V3O5F (#10) / r2SCAN+U / μ_0M_s 0.51 T
Cs3KTl2H6 (#164) / r2SCAN+rVV10 / E_f -0.23 eV per atom
KNa2CuF6 (#14) / r²SCAN / net spin moment 0.20 μ_B/atom
Zr2MoGa (#123) / r²SCAN / CIELAB lightness L* 78 / redness (a*) 1 / colour coordinate b* -5 / colour coordinate C* (CIELAB) 5
Mn3O4 (I41/amd) / r2SCAN+U / electron DOS effective mass 2.5 m_e / effective density of states in the conduction band at 300 K 9.8e+19 cm⁻³ / gap to the next-higher conduction band in the same spin channel 0.06 eV / mh 3.3 m_e / hole DOS mass mdh 7.4 m_e / effective density of states in the valence band at 300 K 5.1e+20 cm⁻³
K3NiH5 (#127) / r2SCAN shifted to the HSE06 gap / direct absorption onset at α = 1 μm⁻¹ 4.15 eV / calculated absorption onset energy minus bandgap 0.19 eV / direct absorption onset at α = 10 μm⁻¹ 4.21 eV / 589 nm absorption coefficient due to k-conserving transitions 0.00 per μm / maximum theoretical PV efficiency for a 0.5-micrometer-thick absorber (direct absorption only) 0.0 %
C28H18Br4CoF2N2O2 (#5) / r2SCAN+rVV10 / calculated Eg (direct) 1.60 eV
Na3Cr2PaTe6 (#12) / r2SCAN+rVV10 / Cr local moment 3.63 Bohr magnetons / Pa local moment 0.84 Bohr magnetons